Formula & Space group & System & Method & Remark & Ta–Ta bond length (most elongated bond, mean linear strain ε = 8%) [Å] & Ta–Ta bond length (most elongated bond, mean linear strain ε = 10%) [Å] & Ta–Ta bond length (most elongated bond, mean linear strain ε = 12%) [Å] & Ta–Ta bond length (most elongated bond, mean linear strain ε = 14%) [Å] & Ta–Ta bond length (most elongated bond, mean linear strain ε = 16%) [Å] & Ta–Ta bond length (most elongated bond, mean linear strain ε = 18%) [Å] \\
\hline
Ta & No. 229 & triaxial tension, σ$_1$ = σ$_2$ = σ$_3$ & r2SCAN & past the first instability in r2SCAN & 3.089 & 3.146 & 3.204 & 3.261 & 3.318 & 3.375 \\